Formula & Space group & Case & Method & Remark & Electron affinity [eV] & observed \\
\hline
V$_{3}$Mg$_{2}$O$_{8}$(100) surface & C2/m, #12 & slab thickness = 9.8 Å & GGA-PBEsol & - & 2.88 & - \\
Cs2KI3 & - & (11-20) film, about 10 Å thick ({110} on the underlying cubic axes), with Rb for the outermost Cs & GGA-PBEsol & - & 1.89 & - \\
Zn$_{2}$BeTe$_{3}$(100) surface & Imm2, #44 & slab thickness = 6.3 Å & HSE12 & - & 3.44 & - \\
ordered Sn$_{0.4}$Ge$_{0.6}$Se$_{0.8}$Te$_{0.2}$(010) surface & Cm, #8 & slab thickness = 4.1 Å & HSE & - & 3.66 & - \\
ordered In$_{0.75}$Ga$_{0.25}$As(11$\bar{2}$0) surface & P3m1, #156 & slab thickness = 10.5 Å & MVS & - & 3.65 & - \\
Bi$_{2}$Se$_{2}$Te & - & point defect S$_\text{Se}$ (6-fold site) in a sheet, substitution level 1/14 & N12-SX & doubtful & 4.12 & - \\
ZnAl2Se4 & I-42m & (101) surface, 9.7 Å film & GGA-PBEsol & - & 4.02 & - \\
Ga$_{5}$InTe$_{4}$S$_{2}$ & Cm, #8 & two-dimensional crystal, layer count 2 & HSE06+D3(BJ) & doubtful & 3.72 & - \\
Ag$_{2}$RbCl$_{3}$ & - & (010) slab, film thickness ~8 Å, plane indexed on the ordered lattice, Na replacing the outermost Ag atoms & r²SCAN & - & 2.08 & - \\
NbLi$_{3}$O$_{4}$(100) surface & I4/mmm, #139 & slab thickness = 4.1 Å & r²SCAN & - & 2.23 & - \\
antimonselite (Sb$_{2}$Se$_{3}$) & - & two-dimensional crystal, layer count 2 & HSE06@PBE & - & 4.10 & Sb2Se3 (Pnma): electron affinity 4.15 eV \\
B$_{2}$NAs & C2, #5 & two-dimensional crystal, layer count 2 & HSE06@PBE & - & 3.36 & - \\
SnRbCl$_{3}$(100) surface & P2$_{1}$/m, #11 & slab thickness = 16.5 Å & r²SCAN & - & 2.53 & - \\
GaBNP & - & two-dimensional crystal & GGA-PBEsol & - & 4.09 & - \\
TlCl & Fm-3m & (001) surface, 12.7 Å film & sX-LDA & - & 2.67 & - \\
AgSbS$_{2}$(001) surface & P2/c, #13 & slab thickness = 10.8 Å & mTASK & - & 3.16 & - \\
Al$_{2}$MgSe$_{4}$ & R$\bar{3}$m, #166 & two-dimensional crystal, layer count 2 & HSE06+D3 & - & 3.27 & - \\
Tl$_{2}$BeSiTe$_{4}$ & - & (100) slab, thickness ≈ 8 Å, indices referred to the ordered cell & HISS & - & 4.79 & - \\
Sr2IrCuO6 & I4/m & (100) surface, 10.6 Å film & r²SCAN & not the ground state & 4.96 & - \\
ordered Sn$_{0.5}$Ge$_{0.5}$Se$_{0.5}$Te$_{0.5}$(010) surface & R3m, #160 & slab thickness = 8.3 Å & GGA-PBEsol & - & 4.10 & - \\
TlHF$_{2}$(100) surface & I4/mcm, #140 & slab thickness = 11.7 Å & r²SCAN & - & 2.94 & - \\
stannite Cu2HgGeTe4 & I-42m & (100) surface, 15.3 Å film & HSE & - & 4.61 & - \\
ordered LiBr$_{0.5}$I$_{0.5}$(110) surface & I$\bar{4}$2d, #122 & slab thickness = 6.4 Å & HSE & - & 1.70 & - \\
Sn$_{2}$OFBr(110) surface & Cmme, #67 & slab thickness = 7.7 Å & GGA-PBEsol & - & 3.42 & - \\
HfSeTe & - & neutral Hf vacancy (next to 4 Se and 2 Te) in a sheet, 27-atom cell & HSE12s & doubtful & 4.60 & - \\
ordered Cd$_{0.8}$Hg$_{0.2}$S$_{0.2}$Te$_{0.8}$(11$\bar{2}$0) surface & R3m, #160 & slab thickness = 6.8 Å & DFT-LDA & - & 4.16 & - \\
BiCa$_{2}$F(110) surface & P2$_{1}$/c, #14 & slab thickness = 10.6 Å & HSE & - & 2.90 & - \\
W2S3Te & - & sheet & r²SCAN+rVV10 & doubtful & 4.34 & - \\
Mn$_{2}$La$_{3}$N$_{5}$(100) surface & Immm, #71 & slab thickness = 3.6 Å & r²SCAN & not the ground state & 1.48 & - \\
ZrS$_{2}$Br$_{2}$ & - & two-dimensional crystal & BEEF-vdW & - & 4.86 & - \\
LaI$_{3}$ & Cmcm, #63 & two-dimensional crystal, 1-layer slab & r²SCAN+D3(BJ) & - & 3.76 & - \\
TaMoVO$_{6}$(101) surface & P$\bar{4}$2$_{1}$m, #113 & slab thickness = 8.3 Å & GGA-PBEsol & - & 4.71 & - \\